Within DFT-r2SCAN, Ca2RhH5 [I4mm, tetragonal] is found to have a K0 of 53 GPa.